First-principles data

As2NaO7Sc in C2, monoclinic, neutral O-site vacancy (V(O)) (site 1 of 4), calculated in a cell of 33 atoms | HSE06 | mean outward displacement of first-shell atoms from the defect site: -0.235 Å | maximum displacement of a host atom from its unrelaxed position: 0.296 Å
V3Al in Pm-3n | LDA | density of states within about 0.4 eV of the Fermi energy: 1.526 states/eV per atom
scheelite GeO4Zr, substitutional Mn on the Ge site (Mn(Ge)), 1 of 4 replaced | r²SCAN+rVV10 | total spin magnetic moment of the cell: 3 μ_B | max. atomic spin moment m_s: 2.515 μ_B
CNb2Sb in R-3m, rhombohedral, neutral Sb-site vacancy (V(Sb)), supercell size: 28 atoms, reference: pure elements | HSE06 (remark: doubtful: it includes the strain energy of another functional's geometry) | formation enthalpy: 2.25 eV